First-principles data

CoCu [C2/m]; PET-OMat-S (machine-learned potential); Voigt–Reuss–Hill shear modulus: 67.10 GPa; modulus of elasticity (Hill average): 177.3 GPa; Poisson's ratio from the Hill-averaged bulk and shear moduli: 0.321; aggregate compressional wave velocity V_P: 5.334 km s⁻¹; polycrystalline shear wave velocity: 2.737 km s⁻¹; Θ_D (elastic): 406.1 K
ZrTiGe2Si2 [P2], -0.5% biaxial strain in the (001) plane; DFT-r2SCAN; longest center-to-vertex distance in the Zr coordination polyhedron: 3.362 Å; strain perpendicular to the (001) plane: 0.194 %
Cu3Au-type TiZn3, +2% uniaxial strain along [110]; DFT-r2SCAN; density of states N(E) averaged over approximately E_F ± 0.2 eV: 0.670 states/eV per atom; average v_F: 3.884 10⁵ m/s
B11 ZrAg [P4/nmm]; DFT-r2SCAN; a: 3.481 Å; lattice parameter c: 6.604 Å; mass per unit volume: 8.262 g cm⁻³; average nearest-neighbor distance: 2.908 Å [expt.: a = 3.471, c = 6.603 Å (B11)]